First-principles data

* Fr2NiI5 [I4mm]: r²SCAN+U+rVV10 NN Ni–I separation 2.64 Å, NN Fr–I separation 3.97 Å